formula & symmetry & functional & calculated bandgap [eV] \\
\hline
MnCl2 (manganese chloride) & No. 164 & GGA-PBE & 1.77 \\
CsLuO2 (cesium lutetium oxide) & No. 194 & DD-RSH-CAM with spin-orbit coupling & 5.29 \\